[r2SCAN] Co4Ni (I4/m), (101) surface, ending in Co over Co and Ni: surface energy = 2.71 J/m^2